monoclinic YAg2F6 (space group C2/m, no. 12) | r2SCAN | NV (300 K): 3.4e+20 per cm³ | spacing between the uppermost valence band and the next one of like spin: 0.30 eV | depth of the opposite-spin valence-band top below the VBM: 0.33 eV
tetragonal SrPtSn2Si (space group I4mm, no. 107) | r2SCAN | wavelength of the dip in reflectivity: 660 nm | R_min at the reflectivity dip: 50 %
tetragonal LaRuIrGe2 (space group I-4m2, no. 119) | r2SCAN | partial DOS of La 5d states at EF per eV and La atom: 0.71 | partial DOS of La 4f states at EF per eV and La atom: 0.084 | partial DOS of Ru 4d states at EF per eV and Ru atom: 0.53 | partial DOS of Ir 5d states at EF per eV and Ir atom: 0.30 | partial DOS of Ge 4s states at EF per eV and Ge atom: 0.029 | partial DOS of Ge 4p states at EF per eV and Ge atom: 0.21
Ti4Cr2In5 (space group P2/m) | r2SCAN | free-carrier plasma frequency: 2.33 eV | vF,rms: 2.94 ×10⁵ m/s | resistivity–mean free path product (ρλ): 29.4 ×10⁻¹⁶ Ω m² | minimum plasma frequency: 1.20 eV | largest intraband plasma frequency: 3.53 eV | ρ0λ along the best axis: 14.4 ×10⁻¹⁶ Ω m²
orthorhombic Fe5CoGa2 (space group Pbam, no. 55) | r2SCAN | Ga quadrupolar coupling constant CQ (absolute value): 2.16 MHz | highest zero-field quadrupole resonance frequency of the Ga nuclei: 1.08 MHz
rhombohedral Sr2Au6Zn3 (space group R-3c, no. 167) | r2SCAN | volume: 20.5 Å³/atom
orthorhombic Pd3Au5 (space group Cmmm, no. 65) | r2SCAN (remark: metallic, and in good metals electrons carry most of the heat) | K/μ: 4.99 | speed of longitudinal sound waves: 3.57 km/s | transverse acoustic velocity: 1.42 km/s | average sound velocity: 1.61 km/s | Debye temperature θD: 188 K | theoretical minimum κL: 0.55 W/m·K
MoCl4 (space group P-31m) | r2SCAN+U+rVV10 | distance between the nearest molybdenum and chlorine atoms: 2.26 Å
tetragonal V2Fe2Co2GeSi (space group P-4m2, no. 115) | r2SCAN | partial DOS of V 3d states at EF per eV and V atom: 0.54 | partial DOS of Fe 3d states at EF per eV and Fe atom: 0.30 | partial DOS of Co 3d states at EF per eV and Co atom: 0.21 | partial DOS of Ge 4s states at EF per eV and Ge atom: 0.003 | partial DOS of Ge 4p states at EF per eV and Ge atom: 0.064 | partial DOS of Si 3p states at EF per eV and Si atom: 0.080
triclinic C12H11BrO4 (space group P-1, no. 2) | r2SCAN+rVV10 shifted to the HSE06 gap | refractive index n (λ → ∞): 1.89 | electronic dielectric constant: 3.57 | RI at 589 nm: 2.04 | optical birefringence (λ → ∞): 0.614 | birefringence Δn at 589 nm: 0.903 | optical absorption edge at 1 μm⁻¹ (direct transitions only): 2.77 eV
tetragonal CrPd15Cu4 (space group P4/mmm, no. 123) | r2SCAN | distance between the nearest palladium and copper atoms: 2.71 Å | nearest-neighbour spacing d(Pd–Pd): 2.71 Å | distance between the nearest chromium and palladium atoms: 2.72 Å
rhombohedral AcHI (space group R-3m, no. 166) | r2SCAN+rVV10 | R(450 nm): 10 % | R(550 nm): 40 % | R(633 nm): 40 % | R(650 nm): 37 %
orthorhombic Ca2MnAs2 (space group Cmc21, no. 36) | r2SCAN | electron effective mass me* along the a direction: 0.29 m₀ | b-axis electron effective mass: 1.1 m₀ | me* along c: 1.1 m₀
orthorhombic HfCu6Zn5 (space group Cmmm, no. 65) | r2SCAN | partial DOS of Hf 5d states at EF per eV and Hf atom: 0.89 | partial DOS of Cu 3d states at EF per eV and Cu atom: 0.065 | partial DOS of Zn 3d states at EF per eV and Zn atom: 0.007
Sr5Rh3 (space group P63/mcm) | r2SCAN | volume: 28.7 Å³/atom
monoclinic Rb2Ag2SiS4 (space group C2/c, no. 15) | r2SCAN+rVV10 | average Bader volume of Rb: 27.3 Å^3 | average Bader volume of Ag: 22.9 Å^3 | average Bader volume of Si: 5.8 Å^3 | average Bader volume of S: 30.4 Å^3
monoclinic RbTlO (space group C2/m, no. 12) | r2SCAN+rVV10 | conduction-band effective mass: 0.41 m₀
monoclinic K2Tl2OsO6 (space group C2/m, no. 12) | r2SCAN | Bader partial charge averaged over K sites: 0.86 e | Bader partial charge averaged over Tl sites: 0.82 e | Bader partial charge averaged over Os sites: 2.86 e | Bader partial charge averaged over O sites: -1.03 e
LaZrNi4Ga2 (space group P-6m2) | r2SCAN | distance between the nearest nickel and gallium atoms: 2.45 Å | distance between the nearest zirconium and nickel atoms: 2.55 Å | distance between the nearest lanthanum and nickel atoms: 3.00 Å
TiPdZn (space group I4mm) | r2SCAN | Pd quadrupolar coupling constant CQ (absolute value): 8.76 MHz | highest zero-field quadrupole resonance frequency of the Pd nuclei: 2.63 MHz | EFG Vzz (Zn): -1.21 ×10²¹ V/m² | asymmetry parameter η of the Zn EFG tensor: 0.00 | Zn quadrupolar coupling constant CQ (absolute value): 3.56 MHz | highest zero-field quadrupole resonance frequency of the Zn nuclei: 1.07 MHz
tetragonal La2MnIr3Sb4 (space group P-4m2, no. 115) | r2SCAN | μ0M: 0.21 T | spin polarization ratio at the Fermi level: -3 %
Cs2VOF4·H2O (space group C2/c) | r2SCAN+U | Bader partial charge averaged over Cs sites: 0.92 e | Bader partial charge averaged over V sites: 2.24 e | Bader partial charge averaged over O sites: -1.12 e | Bader partial charge averaged over H sites: 0.64 e | Bader partial charge averaged over F sites: -0.78 e
monoclinic CuFeAlO4 (space group P21, no. 4) | r2SCAN+U | bulk modulus B0: 200 GPa
rhombohedral Ag2SnGeBr6 (space group R3, no. 146) | r2SCAN+rVV10 | volume: 30.3 Å³/atom